compound, system, method, remark, result
gas-phase dissociation RhCp(CO)(SMe2)⁻ → Rh(CO)(SMe2) + Cp⁻, -, ωB97M-V//ωB97X-D3(BJ), not checked against measurements, dissociation energy (T = 0 K) 1.47 eV
gas-phase reaction Al(C2H5)2F → Al(C2H5)(CH2)F + CH3, -, rev-vdW-DF2//PBE0-D3(BJ), not checked against measurements, Δ_rH(298 K) 341.9 kJ mol⁻¹
gaseous SnCl2(SMe), name: dichloro(methanethiolato)tin, ωB97M-V//ωB97X-D3(BJ), not checked against measurements, adiabatic IP 7.86 eV
"H2O2 adsorbed on hydroxylated anatase TiO2(001), with 4.7 terminal OH per nm²", "coverage 0.78 per nm², intact", r²SCAN+rVV10, the real surface's reconstruction is left out, length of the shortest adsorbate-to-surface O-Ti bond 2.26 angstrom; minimum H···O distance of the O–H···O hydrogen bonds donated by the adsorbate 1.88 angstrom; largest change in O–H bond distance upon adsorption 0.017 angstrom; largest O-O bond length change upon adsorption -0.009 angstrom